First-principles data

According to PBEsol, Ni2InTe in Pbcm has an elastic Debye temperature θD of 299.3 K.
At the PBEsol level, a neutral Ge vacancy in a sheet of GeSb2Te4 (28-atom cell) (remark: doubtful) shows a total spin magnetic moment of the cell of 0.195 μ_B and a maximum local spin moment of 0.020 μ_B.
According to HSE06, a (10-10)-oriented surface of Ta2RuFe3 in P6_3/mmc (d_slab = 8.2 Å) has a magnetic moment of 1.39 μB per atom.
At the vdW-DF-cx level, a (11-20)-oriented surface of MgIr2Sn2 in P-3m1 (d_slab = 8.9 Å) shows a density of electronic states g(E) within roughly 0.2 eV on either side of the Fermi level of 0.563 states/eV per atom.
According to r2SCAN, a (0 1 0)-oriented surface of CsAsH2 in Cm (d_slab = 8.9 Å) has an ionization potential of 3.38 eV.
At the LDA level, a (10-10)-oriented surface of Pt2Si3 in P6_3/mmc (d_slab = 10.1 Å) shows a density of electronic states g(E) within roughly 0.2 eV on either side of the Fermi level of 0.431 states/eV per atom.
According to HSE06, a neutral As interstitial in SrPtCuAs2 in P4/nmm (30-atom cell, from the pure elements) (remark: doubtful: it includes the strain energy of another functional's geometry) has an E_f of 2.25 eV.
According to TM, Bi replacing Se (site 1 of 2) in Mo2VSe2Te4 in P3m1 (1 in every 8 substituted) (remark: doubtful: it includes the strain energy of another functional's geometry) has a substitution energy of 1.82 eV.
At the PBEsol level, Ti4CuGaN2 in P-6m2 shows a bulk modulus of 170 GPa.
According to PET-OMat-S (machine-learned potential), Al12CoNi2 in C2/m (remark: doubtful: the cell and its end members may not have kept one structure) has an excess enthalpy over a mechanical mixture of Cmmm Al4Co and Cmmm Al4Ni of 27.88 meV per atom.
At the HSE06 level, ordered W0.75Mo0.25 in P4/nmm shows a theoretical band gap Eg of 0.00 eV.
At the r2SCAN level, Ti2RhSi2 in P4/mbm shows a heat of formation of -0.94 eV per atom.
According to r2SCAN, Ag2Ga2SSe3 in C2 has a strong-absorption edge at α = 10 × 10⁴ cm⁻¹ of 2.471 eV, a reflectance at 589 nm of 25.70 %, a 589 nm refractive index of 3.034, a k at 589 nm of 0.249, a 193 nm refractive index of 2.315 and a k at 193 nm of 1.829.
At the HSEsol+SOC level, a (0 0 1)-oriented surface of Au3Ag4In2 in C2/m (d_slab = 8.2 Å) (remark: doubtful) shows a density of electronic states g(E) within roughly 0.2 eV on either side of the Fermi level of 0.284 states/eV per atom.
According to MACE-MPA-0 (machine-learned potential), CaNiAsN in P4/nmm has a single-crystal elastic constant C44 of 56.49 GPa, a Poisson's ratio νH in the Hill approximation of 0.307, a vL (polycrystal) of 5.797 km s⁻¹, a polycrystalline shear wave velocity of 3.061 km s⁻¹ and an elastic Debye temperature θD of 411.8 K.
According to GAM, HfTi2Se6 in P-31m has a density of electronic states g(E) within roughly 0.2 eV on either side of the Fermi level of 0.258 states/eV per atom.